First-principles data

Compound & Symmetry & System & Functional & Remark & Result \\
\hline
ordered Sc$_{0.2}$In$_{0.4}$Al$_{0.2}$Ga$_{0.2}$N & Cm & - & MS1 & doubtful & hole mass (harmonic mean over directions) 0.604 m_e \\
MgMnAu$_{2}$ & P4/mmm & $\mathrm{Ag_{Mg}}$, 1/8 substitution & vdW-DF2 & doubtful: it includes the strain energy of another functional's geometry & substitution energy 1.29 eV \\
ordered Zr$_{0.5}$Ti$_{1.5}$C & P-3m1 & - & LDA & - & density of states within about 0.4 eV of the Fermi level 0.887 states/eV per atom \\
Al$_{2}$Te$_{5}$ & C2/m & - & HSE06+D3 & - & volume 32.9 Å³ per atom \\
Ta$_{3}$Se$_{12}$I & P4/mnc & - & PBEsol & - & volume 26.2 Å³ per atom \\
SrGaSi & P-6m2 & $\mathrm{In_{Ga}}$, 1/8 substitution & MS-B86bl & - & density of states within about 0.4 eV of the Fermi level 0.355 states/eV per atom \\
PdAuAg & - & film, in (100) orientation,, ca. 9 Å thick, in the ordered crystal's own setting, outermost Ag sites occupied by Cd & HSE06 & - & calculated band gap 0.00 eV \\
In3Ga3Al4P6Sb4 & Cm & - & PBEsol & - & energy of mixing from In3Al2P3Sb2 and Ga3Al2P3Sb2 in the R3m structure 2.646 meV/atom \\